DFT results

Q: What does r2SCAN+rVV10 give for 4H-SiC(0001), with one H on each top Si atom, after replacing 12.2 H per nm² by F (surface unit cell of 0.98 nm²) (remark: a rebuilt layer, which a real surface needn't reach; from a provisional projection; on the hexagonally stacked one of this polytype's two terraces)?
A: The mean ICOHP of the intact back bonds to C before the modification (surface Si bonded to 1 F of the added atoms) is -7.02 eV and the mean ICOHP of the intact back bonds to C after the modification (surface Si bonded to 1 F of the added atoms) is -7.28 eV.